Computed values

r2SCAN+U run on Cd2CoFeO6 [R-3] finished: calculated energy gap = 0.0 eV